First-principles data

| Crystal | Symmetry | Theory | Calculated band gap [eV] |
|---|---|---|---|
| Cd2 In3 Ta1 Zn1 | C2/m, monoclinic | optB86b-vdW | 0.00 |